DFT results

| Crystal | System | Method | Remark | Result |
|---|---|---|---|---|
| Pca2₁ HfO₂ with 6.25% Ca on cation sites, compensated by vacancies on 3.12% of O sites | (111)-oriented film at +2% epitaxial strain, biaxial, one Hf₃₀Ca₂O₆₂ special quasirandom structure, uniform switching through the Pbcm phase, oxygen ions passing through the cation planes | HSE06 on r2SCAN+rVV10 geometries | - | computed band gap E_g (at the transition state) 4.98 eV |
| rutile TiO₂ supercell (16 formula units) with 1 In and 1 Sb substituting for Ti atoms | most stable arrangement identified, P1 cell fully relaxed at 0 GPa | DD-PBE0 on r2SCAN+rVV10 geometries | not checked against measurements; the rutile cell can't hold a distortion that may lower it | computed band gap E_g 3.11 eV |
| bilayer of GaSe-type Ga2SSe (Se-Ga-Ga-S from the bottom) on PtSe2 in AbC BccB stacking | registry given bottom first, anions in caps, strained to a shared lattice constant a | rev-vdW-DF2 with spin-orbit coupling | not checked against measurements | computed band gap E_g 1.07 eV |
| (Si, Sn):HfO₂, antipolar orthorhombic Pbca, Si/(all cations) = 3.12%, Sn/(all cations) = 3.12% | no applied stress, one SQS realization with cell contents Hf₃₀SiSnO₆₄ | HSE06 on r2SCAN+rVV10 geometries | not checked against measurements | computed band gap E_g (counting any defect levels) 5.46 eV |
| wurtzite GaN co-doped with Be (8.33% of cation sites) and Si (8.33% of cation sites) | no applied stress, one SQS realization with cell contents Ga₄₀Be₄Si₄N₄₈ | HSE06 on r2SCAN+rVV10 geometries | this method missed its lab check | computed band gap E_g (counting any defect levels) 3.33 eV |
| PtSSe/ZrS₂ heterobilayer (top/bottom) in AbC/BaC stacking, upper layer Se-Pt-S bottom to top | registry given bottom first, anions in caps, strained to a shared lattice constant a | rev-vdW-DF2 with spin-orbit coupling | not checked against measurements; rough, as the gap is nearly or fully closed | computed band gap E_g 0.14 eV |
| ZB Al₀.₆₇Sc₀.₃₃N containing 2.08% magnesium and 2.08% silicon (cation basis) | no applied stress, one SQS realization with cell contents Al₃₀Sc₁₆SiMgN₄₈ | HSE06 on r2SCAN+rVV10 geometries | this method missed its lab check | computed band gap E_g (counting any defect levels) 3.75 eV |
| perovskite cell of 8 BaZrO₃ units with 1 of its barium atoms replaced by magnesium | stress-free, space group Amm2 | HSE06 on r2SCAN+rVV10 geometries | not checked against measurements | computed band gap E_g 4.96 eV |